Simulation summary

ordered NbAs0.5P0.5 (space group Imm2, no. 44), +1.5% uniaxial strain parallel to [001] / GGA-PBEsol / E(ε) − E(0) 1.967 meV atom⁻¹ / σ (uniaxial, tension positive) 2.712 GPa